Computed values

With r2SCAN, we obtain for MgBaSbAs (P4/nmm) a density of 5.03 g/cm³, a cohesive energy of 3.33 eV/atom and a states at Fermi level of 0.105 per eV per atom.
Calculations on defect chalcopyrite mercury selenogallate (I-4) with r2SCAN yield an energy of formation of -0.6 eV/atom.
With r2SCAN, we obtain for Y₂TeF₄ (R-3m) a static permittivity of 17.
With HSE06, we obtain for CsAl(CO3)2 (R-3) a net moment of 0.0 μB/atom.